First-principles data

At the HSE06 level, Ca4Bi2O (I-42d) shows a calculated bandgap energy of 0.99 eV.
At the r2SCAN level, Ba2BiInO6 (C2/m) shows a total magnetic moment per atom of 0.00 μB/atom.